With optB86b-vdW on r2SCAN geometries, we obtain for Pd_C in tungsten hemicarbide (W2C) (No. 162) (the lowest of the inequivalent sites) (remark: not checked against measurements) a solution energy of Pd relative to bulk Pd and diamond of 4.81 eV.